Simulation summary

G0W0 from r²SCAN (with r²SCAN's spin-orbit coupling added) run on monoclinic LiAlGeSiN4 (Pc, No. 7) finished: smallest direct bandgap in single-shot GW (G₀W₀) with spin–orbit effects = 6.03 eV, smallest vertical gap minus band gap by single-shot GW including spin-orbit effects = 0.09 eV
DFT-HSE06 run on tetragonal LiMg2GaTe4 (I-42m, No. 121) finished: calculated bandgap energy = 2.67 eV